Calculated properties

Formula	System	Method	Remark	Length of the hop over the barrier [Å]	Largest net move of an atom of the glass in the hop over the barrier [Å]	Barrier of that single hop from its shallower side (at coarser settings) [eV]	Barrier of that single hop from its deeper side (at coarser settings) [eV]
amorphous silicon oxycarbide with 9% C and no H (modelled as Si42C10O64)	one Xe atom, at one cell's bottleneck, in a ring of 10 Si, 1 C and 9 O atoms, centred 2 Å from the nearest atom of the undisturbed glass, closest contact Xe to O 2.75 Å	r2SCAN+rVV10	the glass is a bond-switching model	6.2	0.2	2.49	2.50
amorphous Si:H at 10 at.% H concentration (cell composition H12Si108)	one Ne atom, bottleneck site of one cell, centred 1.47 Å from the nearest atom of the original gas-free glass, encircled by 11 Si ring atoms, nearest contact neon to hydrogen at 2.11 Å	r2SCAN+rVV10	a learned potential made the glass; the top is approximate, as no saddle converged	6.1	0.5	0.76	1.29